DFT results

Task: estimate the r2SCAN result for a (100) film of WIr3 (~9 Å thick ({0001} of the parent hexagonal lattice)).
Answer: electron work function 5.35 eV